Calculated properties

Calculations on Tc₂PdPtO₈ (P1̄) with SevenNet-0 (machine-learned potential) yield a Hill shear modulus of 55.46 GPa, a Young's modulus E in the Hill approximation of 152.3 GPa, a highest Γ-point phonon frequency of the simulation cell of 712.2 cm^-1, a mixing enthalpy with respect to P21/c TcPdO₄ and P21/c TcPtO₄ of -5.899 meV atom⁻¹, a ν_VRH of 0.373 and an isotropic aggregate V_P of 5.985 km s⁻¹.
With DFT (PBEsol), we obtain for In₄GaNAs₄ (I4̄) a Hill shear modulus of 31.68 GPa, a Young's modulus E in the Hill approximation of 82.34 GPa, a C11 of 103.5 GPa, a C12 of 46.14 GPa, a C13 of 55.19 GPa and a C33 of 96.60 GPa.